Simulation summary

[DFT-PBEsol] Zr3Si2O10 (C2/m): electron band mass = 1.36 m_0
[HSE06@PBE] Ga3P2N (Cmc21): calculated lowest direct band-gap energy E_dir = 2.651 eV
[DFT-PBEsol] orthorhombic NaMgHBr₂ (Pmmm, orthorhombic), at 0.5 GPa: maximum distance from H to its first-shell neighbors = 1.846 Å, volumetric change = -1.515 %
[SCAN] Mg3HgO4 (Cmmm), -1.5% biaxial strain in the (100) plane: calculated lowest direct band-gap energy E_dir = 1.621 eV
[DFT-PBE] monoclinic RuCo₄Cu (C2/m, monoclinic), +2.4% uniaxial deformation along [100], cell otherwise fixed: N(E) within ~0.2 eV of EF = 1.295 states/eV per atom, DOS spin polarization near EF = -36.82 %, largest on-site spin moment = 1.587 μ_B, longitudinal stress in uniaxial tension (+) or compression (−) = 7.742 GPa
[DFT-PBE] cubic CaHoPd₂ (Fm-3m, cubic) (remark: not the ground state): ⟨vF⟩ = 0.406 10⁵ m/s, DOS spin polarization near EF = -95.22 %, largest on-site spin moment = 3.599 μ_B
[DFT-PBEsol] trigonal AgAuI₂ (P3m1, trigonal): atomic volume = 32.9 Å^3/atom
[DFT-PBEsol] tetragonal Fe₂PdNi (P4/mmm, tetragonal), biaxially strained by -1.5% in the (001) plane: calculated bandgap energy = 0.00 eV
[DFT-PBE] monoclinic CoPtNi₂Si₄ (Pm, monoclinic): atomic volume = 12.9 Å^3/atom
[DFT-PBE] monoclinic AuCuMn₂Sb₂ (Cm, monoclinic), -0.5% uniaxial deformation along [001]: calculated bandgap energy = 0.00 eV
[CHGNet 0.3.0 (machine-learned potential)] tetragonal MnAu₂ (I4/mmm, tetragonal) (remark: without LO-TO splitting): top zone-centre optical mode = 130 cm⁻¹
[GW (G0W0 from PBEsol)] cubic RbBr (Fm-3m, cubic), with the lattice vectors of KBr: calculated bandgap energy = 7.09 eV [lab value: unstrained RbBr (rock salt, Fm-3m): band gap 7.2 eV (mostly low-temperature values)]